Computed values

Task: estimate the WC result for dhcp Co (non-spin-polarized).
Answer: density of states within about 0.4 eV of the Fermi level 2.267 states/eV per atom